First-principles data

La6ZnSnC2 (P4/mmm) by DFT-PBEsol -> volume 27.0 A^3/atom